Calculated properties

Sr₂Ca₂Bi₂O (I4/mmm, #139) by DFT-r2SCAN → B0 45 GPa